DFT results

We ran HSE06 on chromium on the gallium site in GaN (charge -1, spin 2, about C3v symmetry, nucleus: Ga with 4 N at 1.91 to 1.96 Å, 3.19 Å from the atom with the most spin, mean of 3 alike) and found that its C_Q(⁶⁹Ga) is -9.16 MHz, its electric field gradient asymmetry parameter is 0.15, its ∫(ρ↑ − ρ↓) dV over the atom's Voronoi cell is 0.004 electrons, its s-projected spin magnetization within the atom's PAW sphere is 0.001 electrons, its N_p↑ − N_p↓ in the atom's PAW sphere is 0.001 electrons and its d-orbital spin population in the atom's PAW sphere is 0.001 electrons.